crystal & space group & functional & result \\
\hline
Eu₂GeMoO₈ & I4̄ & r2SCAN shifted to the HSE06 gap & refractive index at long wavelengths 2.09; electronic permittivity 4.38; refractive index at 589 nm 2.18; birefringence at long wavelengths 0.040; birefringence at 589 nm 0.036; Abbe number 13 \\
K₃Pm₂SmTe₆ & C2/m & r2SCAN+rVV10 shifted to the HSE06 gap & refractive index at long wavelengths 2.51; electronic permittivity 6.31; refractive index at 589 nm 2.85; birefringence at long wavelengths 0.185; birefringence at 589 nm 0.347; onset of direct absorption at 1 per μm 2.69 eV \\